Compound  Space group  System  Theory  Remark  Surface energy [J/m2]  experiment
low quartz (SiO2)  -  (0001) face, thickness t = 10.9 Å  PW91  doubtful: it includes the strain energy of another functional's geometry  2.30  SiO2 (quartz, P3121): mean surface energy 0.78 J/m² (powder)
WC-type MoP  -  (11-20) face, thickness t = 4.8 Å  PBE  doubtful: it includes the strain energy of another functional's geometry  2.33  -
ordered IrGe0.5Si0.5  P21, no. 4  (100) face, thickness t = 9.7 Å  SevenNet-l3i5 (machine-learned potential)  -  1.00  -
anatase IrO2  I41/amd  (110) surface, 5.5 Å film  SevenNet-l3i5 (machine-learned potential)  -  1.12  -
cesium sulfide Cs2S3  Cmc21, no. 36  (100) face, thickness t = 3.9 Å  vdW-DF-C09  doubtful: it includes the strain energy of another functional's geometry  0.37  -
Ga3Al2AsSb4  Cm  (010) surface, 4.3 Å film  SCAN  doubtful: it includes the strain energy of another functional's geometry  0.53  -
Fe3Ni4  C2/m  (001) surface, 11.6 Å film  EAM (force field)  -  1.93  -
Ni-Cu compound Ni2Cu5  C2/m, no. 12  (100) face, thickness t = 11.9 Å  AM05  doubtful: it includes the strain energy of another functional's geometry  2.55  -
NbPS  Immm, no. 71  (001) face, thickness t = 11.9 Å  PET-OMat-S (machine-learned potential)  -  1.37  -
Co-Pd-Ni compound CoPd3Ni2  C2/m, no. 12  (100) face, thickness t = 12.8 Å  EAM (force field)  -  1.48  -
hcp Ag  P63/mmc, no. 194  (0001) face, thickness t = 11.8 Å  LDA  doubtful: it includes the strain energy of another functional's geometry  1.17  Ag (Fm-3m): mean surface energy 1.14 J/m² (crystal-vapour)
delafossite PtCoO2  -  (11-20) face, thickness t = 4.2 Å  PBE  doubtful: it includes the strain energy of another functional's geometry  1.65  -
o-ZrRuP  -  (010) face, thickness t = 7.7 Å  r2SCAN  doubtful: it includes the strain energy of another functional's geometry  2.43  -
TaMoCN  P3m1, no. 156  (11-20) face, thickness t = 4.4 Å  PBE  -  2.73  -
ThAgPO  P4/nmm, no. 129  (100) face, thickness t = 5.9 Å  PBEsol  -  1.61  -
CoAl7  P2/m  (110) surface, 9.6 Å film  MEAM (force field)  -  0.67  -
Co4Pd  Immm  (010) surface, 3.5 Å film  EAM (force field)  -  2.04  -
Cu-Ni-Sn compound Cu2NiSn  Pmmn, no. 59  (100) face, thickness t = 4.3 Å  MACE-MPA-0 (machine-learned potential)  -  0.86  -
tungsten molybdenum silicide WMo2Si6  C222, no. 21  (001) face, thickness t = 13.2 Å  LDA  doubtful: it includes the strain energy of another functional's geometry  2.28  -
ordered Hf0.5Zr0.5C  P-6m2, no. 187  (11-20) face, thickness t = 8.3 Å  r2SCAN  -  3.48  -
gallium sulfide Ga2S3  R-3, no. 148  (11-20) face, thickness t = 6.2 Å  RPBE+D3  doubtful: it includes the strain energy of another functional's geometry  0.17  -
ordered PbS0.5Se0.5  R-3m, no. 166  (11-20) face, thickness t = 6.4 Å  LDA  doubtful: it includes the strain energy of another functional's geometry  0.72  -
B1 InSe  -  (110) face, thickness t = 6.3 Å  LDA  doubtful: it includes the strain energy of another functional's geometry  0.49  -
Ni-Au compound Ni3Au2  R-3m, no. 166  (10-11) face, thickness t = 4.7 Å  SevenNet-0 (machine-learned potential)  -  1.16  -